Calculated properties

Within HSE06 hybrid DFT, CrTa₃ (space group P4/mmm, no. 123) (-2% (100) biaxial strain) is found to have a density of states within about 0.2 eV of the Fermi level of 0.866 states/eV per atom, a mean Fermi velocity of 5.318 10⁵ m/s, an energy relative to the unstrained cell of 11.99 meV/atom and a mean in-plane stress, positive in tension of -6.006 GPa.

Within WC, TaSe₄ (space group P4/mcc, no. 124) (remark: doubtful) is found to have a density of states within about 0.2 eV of the Fermi level of 0.271 states/eV per atom.

HfZrB4 (space group Immm) (on the lattice of HfTaB4) was studied in r2SCAN meta-GGA, where its density of states within about 0.2 eV of the Fermi level equals 0.095 states/eV per atom, its Drude plasma energy (mean over directions) equals 4.827 eV and its resistivity times mean free path, ρλ (mean over directions) equals 21.61 10⁻¹⁶ Ω m².

Within PBEsol+D3(BJ), Zn₃CuTe₄ (space group P4̄3m, no. 215) (+2% (110) biaxial strain, out-of-plane dimension fixed) is found to have a density of states within about 0.2 eV of the Fermi level of 0.533 states/eV per atom.

ordered Y₂Mg₀.₅Zn₀.₅ (space group P4/mmm, no. 123) was studied in r2SCAN meta-GGA, where its density of states within about 0.2 eV of the Fermi level equals 1.242 states/eV per atom.

FeNbF6 (space group Fm-3m) was studied in r2SCAN meta-GGA (remark: doubtful: the cells may be in different spin or electronic states, so their differences needn't come from the stated change), where its density of states within about 0.2 eV of the Fermi level equals 0.597 states/eV per atom and its largest spin moment on one atom equals 3.696 μB.

Within HSE06 hybrid DFT, ZrCuIn2 (space group P4/mmm) (on the lattice of ZrAgIn2) is found to have a density of states within about 0.2 eV of the Fermi level of 0.283 states/eV per atom and a mean Fermi velocity of 7.274 10⁵ m/s.

PtPd5As (space group P4/mmm) was studied in optB88-vdW, where its density of states within about 0.2 eV of the Fermi level equals 0.681 states/eV per atom.